Calculated properties

Q: What does HSE06 hybrid DFT give for V_O near the a-ZrO2/a-Al2O3 interface (5.2 Å into the amorphous Al2O3 from interface 2, at a site bonded to 3 Al) (remark: one site in one model)?
A: The total spin moment in charge state +1 is 1 μB, the minimum aluminum–aluminum separation across the vacancy in the +1 charge state is 2.95 Å and the Hirshfeld spin moment of the Al atom carrying the most spin, charge state +1 is 0.40 μB.